Calculated properties

Within HSE06+D3, Zr2TiSn2Se10 (space group P3m1) is found to have a theoretical bandgap of 0.85 eV. TiCoCu (space group I4mm) was studied in EAM (force field) (remark: doubtful: it relaxed to a cell whose proportions differ from the given one's by over 8%; without LO-TO splitting), where its highest-frequency Γ mode without LO–TO splitting equals 277 cm^-1. FeIr4Zn2Sn (space group P4/mmm) was studied in LDA, where its B0 equals 256 GPa. Within MS0, Ca4H6BrCl (space group C2/m) (+1.5% uniaxial strain along [010]) is found to have a theoretical bandgap of 2.55 eV. Within r²SCAN, Hf4ZrRh (space group P4/mmm) (under uniaxial strain of +0.5% in the [001] direction) is found to have a cell parameter a of 3.217 Å, a c-axis lattice parameter of 11.99 Å, a calculated density of 12.15 g/cm³, an average nearest-neighbor distance ⟨dNN⟩ of 2.964 Å, a shortest Rh–X distance (X in the first shell) of 2.807 Å and a d_max from Rh to its first coordination shell of 2.807 Å. Cu2CdGeTe4 (space group I-42m) ((001) biaxial strain, ε = -1.2%) was studied in SOGGA, where its E_strained − E_unstrained equals 1.608 meV per atom and its average in-plane normal stress (+ tensile, − compressive) equals -0.750 GPa. CaCdPH (space group P63mc) (-1% biaxial strain in the (0001) plane) was studied in LDA, where its theoretical bandgap equals 0.99 eV. YTlSe2 (space group R-3m) (keeping the ScTlSe2 lattice) was studied in r²SCAN, where its theoretical lowest direct bandgap equals 2.331 eV. Within PBEsol, WAlO4 (space group Cmmm) (+1.5% biaxial strain in the (001) plane) is found to have an electronic density of states near the Fermi level (within about 0.2 eV) of 0.225 states/eV per atom, an E_strained − E_unstrained of 6.966 meV per atom and an average in-plane normal stress (+ tensile, − compressive) of 7.358 GPa. Within r2SCAN+SOC, PuPd2Si2 (space group I4/mmm) is found to have a net magnetization of 0.00 μB per atom. LuMoO4 (space group I41/amd) was studied in HSE06 (remark: doubtful: it includes the strain energy of another functional's geometry), where its E_form equals -2.59 eV/atom. Zr3CrAl2C2 (space group P3m1) (on the lattice of Ta3CrAl2C2) was studied in HSE06, where its theoretical bandgap equals 0.00 eV.